Simulation summary

Q: What does PBEsol give for BaMgAu (P4/nmm) (remark: doubtful)?
A: The resistivity from phonons at 300 K (along c) is 67.15 μΩ cm.

Q: What does HSEsol give for ZrTiTe4 (P2/m) (+1.8% shear strain between [010] and [100])?
A: The calculated band gap is 0.00 eV.

Task: estimate the HSEsol result for Mg3Au2Cu (Cmmm).
Answer: calculated band gap 0.00 eV

Task: estimate the DD-RSH-CAM result for PtSnS2Se (C2/m).
Answer: calculated smallest direct gap 1.971 eV

Task: estimate the r2SCAN+rVV10 result for Zr4S3SeTe4 (P3m1).
Answer: elastic constant C33 32.33 GPa, elastic constant C44 7.23 GPa and Poisson's ratio (Hill average) 0.257

Q: What does SevenNet-0+D3(BJ) (machine-learned potential) give for Ag4Au2TaNbS8 (P-4m2) (-2% biaxial strain in the (001) plane)?
A: The energy relative to the unstrained cell is 3.092 meV/atom and the mean in-plane stress, positive in tension is -0.965 GPa.

Task: estimate the r2SCAN+SOC result for Sc3Sb2Se (Immm) (-1.2% uniaxial strain along [100]).
Answer: density of states within about 0.2 eV of the Fermi level 0.367 states/eV per atom, energy relative to the unstrained cell 1.024 meV/atom and uniaxial stress, positive in tension -1.204 GPa

Q: What does LDA give for ZrRhPdAu (Pmmm)?
A: The density of states within about 0.2 eV of the Fermi level is 0.163 states/eV per atom and the mean Fermi velocity is 4.097 10⁵ m/s.